Calculated properties

crystal, space group, case, theory, remark, surface energy [J/m2]
(100) Co₂GeSi surface, "C2/m, monoclinic", 5.8 Å film, r²SCAN, doubtful: it includes the strain energy of another functional's geometry, 1.91
(101̄0) Ni₆Ge₂P surface, "P6̄2m, hexagonal", 15.9 Å film, GGA-PBEsol, -, 1.86
(101) PtW surface, "P4/mmm, tetragonal", 11.4 Å film, GGA-PBEsol, doubtful: it includes the strain energy of another functional's geometry, 2.60
LiGaS2, Pna21, "(100) surface, 6.5 Å film", MACE-MPA-0 (machine-learned potential), -, 0.46
(112̄0) AlScN₂ surface, "P6̄m2, hexagonal", 5.2 Å film, PET-MAD-S 1.6 (machine-learned potential), -, 1.60
MoSi2-type Hf2Cu, I4/mmm, "(001) surface, 11.2 Å film", GGA-PBEsol, doubtful: it includes the strain energy of another functional's geometry, 2.76
MnP-type NiSi, Pnma, "(100) surface, 5.1 Å film", RPBE, doubtful: it includes the strain energy of another functional's geometry, 1.98
(101̄0) Al₂Co surface, "P3̄m1, trigonal", 9.5 Å film, GGA-PBE, -, 1.11